* Be–Sn pair (neutral atoms, isolated), lowest state found, head-on (180° c.m. scattering), c.m. energies: scalar-relativistic LDA (remark: not checked against measurements) classical turning point at 1000 eV 0.368 Å, classical turning point at 3000 eV 0.2297 Å
* Sb–Cs pair (neutral atoms, isolated), lowest state found, head-on (180° c.m. scattering), c.m. energies: scalar-relativistic LDA (remark: not checked against measurements) classical turning point at 1000 eV 0.744 Å, classical turning point at 3000 eV 0.535 Å
* Os–Pt pair (neutral atoms, isolated), lowest state found, head-on (180° c.m. scattering), c.m. energies: scalar-relativistic MP2 (remark: not checked against measurements; lacks spin-orbit coupling, which matters here; far from CCSD(T), as second order isn't enough) classical turning point at 3 eV 1.757 Å, classical turning point at 10 eV 1.624 Å
* Nb–Rh pair (neutral atoms, isolated), lowest state found, head-on (180° c.m. scattering), c.m. energies: scalar-relativistic Hartree-Fock (remark: not checked against measurements) classical turning point at 3000 eV 0.4815 Å
* O–V pair (neutral atoms, isolated), lowest state found, head-on (180° c.m. scattering), c.m. energies: scalar-relativistic MP2 (remark: not checked against measurements) classical turning point at 1000 eV 0.3651 Å, classical turning point at 3000 eV 0.2258 Å
* Mg–Te pair (neutral atoms, isolated), lowest state found, head-on (180° c.m. scattering), c.m. energies: scalar-relativistic MP2 (remark: not checked against measurements) classical turning point at 1 eV 1.927 Å, classical turning point at 3 eV 1.814 Å, classical turning point at 10 eV 1.591 Å, classical turning point at 30 eV 1.313 Å, classical turning point at 100 eV 1.012 Å, classical turning point at 300 eV 0.778 Å
* Ge–Zr pair (neutral atoms, isolated), lowest state found, head-on (180° c.m. scattering), c.m. energies: scalar-relativistic MP2 (remark: not checked against measurements) classical turning point at 3000 eV 0.4355 Å
* H–Pb pair (neutral atoms, isolated), lowest state found, head-on (180° c.m. scattering), c.m. energies: scalar-relativistic CCSD(T) (remark: not checked against measurements) classical turning point at 300 eV 0.387 Å, classical turning point at 1000 eV 0.2304 Å, classical turning point at 3000 eV 0.1341 Å
* Rb–Tc pair (neutral atoms, isolated), lowest state found, head-on (180° c.m. scattering), c.m. energies: scalar-relativistic CCSD(T) (remark: not checked against measurements; less sure, as one determinant describes the pair poorly) classical turning point at 1 eV 2.325 Å
* Ar–Pd pair (neutral atoms, isolated), lowest state found, head-on (180° c.m. scattering), c.m. energies: scalar-relativistic PBE0 (remark: not checked against measurements) classical turning point at 1 eV 1.983 Å, classical turning point at 3 eV 1.791 Å, classical turning point at 10 eV 1.550 Å, classical turning point at 30 eV 1.305 Å, classical turning point at 100 eV 1.028 Å, classical turning point at 300 eV 0.803 Å
* an isolated pair of neutral Cd and I atoms, lowest electronic state found, head-on collision, by centre-of-mass energy: scalar-relativistic MP2 (remark: not checked against measurements) classical turning point at 1 eV 2.115 Å, classical turning point at 3 eV 1.991 Å, classical turning point at 10 eV 1.774 Å, classical turning point at 30 eV 1.525 Å, classical turning point at 100 eV 1.241 Å
* an isolated pair of neutral Se and Os atoms, lowest electronic state found, head-on collision, by centre-of-mass energy: scalar-relativistic r²SCAN (remark: not checked against measurements; lacks spin-orbit coupling, which matters here) classical turning point at 1 eV 1.746 Å, classical turning point at 3 eV 1.690 Å, classical turning point at 10 eV 1.564 Å, classical turning point at 30 eV 1.386 Å, classical turning point at 100 eV 1.148 Å
* Cs–Au pair (neutral atoms, isolated), lowest state found, head-on (180° c.m. scattering), c.m. energies: scalar-relativistic ωB97M-V (remark: not checked against measurements) classical turning point at 1000 eV 0.780 Å, classical turning point at 3000 eV 0.573 Å
* Ca–Mn pair (neutral atoms, isolated), lowest state found, head-on (180° c.m. scattering), c.m. energies: scalar-relativistic MP2 (remark: not checked against measurements) classical turning point at 100 eV 0.905 Å, classical turning point at 300 eV 0.694 Å, classical turning point at 1000 eV 0.4941 Å, classical turning point at 3000 eV 0.3303 Å
* an isolated pair of neutral H and Rh atoms, lowest electronic state found, head-on collision, by centre-of-mass energy: scalar-relativistic Hartree-Fock (remark: not checked against measurements) classical turning point at 1000 eV 0.1906 Å, classical turning point at 3000 eV 0.1021 Å
* an isolated pair of neutral Mn and Y atoms, lowest electronic state found, head-on collision, by centre-of-mass energy: scalar-relativistic CCSD(T) (remark: not checked against measurements) classical turning point at 10 eV 1.473 Å, classical turning point at 30 eV 1.251 Å, classical turning point at 100 eV 1.008 Å, classical turning point at 300 eV 0.801 Å, classical turning point at 1000 eV 0.582 Å, classical turning point at 3000 eV 0.4028 Å